InAlP2 (P-4m2), +1% uniaxial strain along [001]
functional: GFN1-xTB (tight binding)
volume: 23.8 Å3/atom

FeCl2F6 (R-3, No. 148)
functional: rev-vdW-DF2
DOS within ~0.2 eV of EF: 0.575 states/eV per atom
electron spin polarization in an energy window around EF: 97.03 %
largest single-site spin moment (m_max): 2.242 μ_B

L21 AlCo2Mn, +1.5% biaxial strain in the (001) plane, other dimensions held
functional: PBEsol
orbital magnetic moment of the most magnetic element: 0.016 μ_B
E(ε) − E(0): 6.991 meV per atom
avg. in-plane stress (+ = tension): 6.506 GPa

MnFe3B4 (C2/c)
functional: HSE06
magnetization M: 1.21 Bohr magnetons per atom

Al4Pt2NiRh (Imm2, No. 44), -2.4% uniaxial strain along [010], other dimensions held
functional: MACE-MPA-0 (machine-learned potential)
remark: doubtful: it relaxed to a cell whose proportions differ from the given one's by over 8%
E(ε) − E(0): 6.949 meV per atom
uniaxial stress (tension positive): -7.156 GPa

Pd5YTe (P4/mmm, No. 123)
functional: HSEsol
calculated band-gap energy: 0.00 eV

PtCoRuV (Pmmm, No. 47)
functional: HSE06
volume: 12.7 Å3/atom

CBrN (Imm2, No. 44)
functional: GLLB-SC
me*: 0.86 m_e

RuPt2NiAl4 (Cmmm), +2% biaxial strain in the (010) plane
functional: r2SCAN
longest Ru–neighbour distance in the first coordination sphere: 3.132 Å
relative change in the (010) interplanar spacing: -3.221 %

Tl2SrP2 (P63/mmc, No. 194)
functional: PBEsol+D3(BJ)
volume: 26.4 Å3/atom

Au3AgPd20 (I4/mmm, No. 139), +0.8% uniaxial strain along [110]
functional: PBEsol
calculated band-gap energy: 0.00 eV

Co3FeSc2 (R-3m, No. 166), -1.6% biaxial strain in the (0001) plane
functional: r2SCAN
DOS within ~0.2 eV of EF: 0.734 states/eV per atom
electron spin polarization in an energy window around EF: -54.69 %
largest single-site spin moment (m_max): 2.582 μ_B